First-principles data

When CH2C(O)O adsorbed on Rh(100) is calculated with RPBE//rev-vdW-DF2 (remark: the same calculation in rev-vdW-DF2 missed its lab check), the formation energy (against CH4(g), H2O(g) and H2(g)) is 3.25 eV.